Calculated properties

* cassiterite (stannic oxide), nickel dopant on a tin site, charge -2, spin 1, about D2h symmetry, nucleus: Sn with 6 O at 2.01 to 2.09 Å, 3.68 Å from the atom with the most spin, mean of 4 alike: PBEsol on HSE06 geometries (remark: not a gapped ground state in this method; the isotropic part lacks core polarization) isotropic ¹¹⁹Sn hyperfine coupling constant A_iso 3.87 MHz, anisotropic ¹¹⁹Sn hyperfine coupling constant b (A∥ = a + 2b) -2.02 MHz